According to HSE06+D3(BJ), RuOCl2 (space group Immm) (at 4 GPa) has a density of states within about 0.2 eV of the Fermi energy of 0.186 states/eV per atom and an average v_F of 9.375 10⁵ m/s.
According to HSE06, cubic NaSr4Ta3O12 (space group Im-3m, no. 229) (remark: doubtful) has a hole conductivity effective mass (directional harmonic mean) of 2.560 m0.
According to LDA, C40 vanadium disilicide (under uniaxial strain of -1% in the [0001] direction) has a density of states within about 0.2 eV of the Fermi energy of 0.566 states/eV per atom.
At the rev-vdW-DF2 level, PbSb2S4 (space group R-3m) shows a mean atomic volume of 24.8 A^3/atom.